When P21/c ZrO$_{2}$ with 3.12% of the cations replaced by Y and 3.12% by Nb (stress-free, Zr$_{30}$YNbO$_{64}$ SQS supercell, one configuration) is calculated with hybrid DFT (HSE06) (remark: not checked against measurements), the pseudocubic lattice parameter, shortest axis is 5.154 angstrom, the intermediate pseudocubic lattice constant is 5.198 angstrom and the pseudocubic long-axis length is 5.328 angstrom.